Calculated properties

r2SCAN+rVV10 gives NaLiPuCl₅ (C2/c, No. 15) a theoretical electronic band gap of 0.9 eV.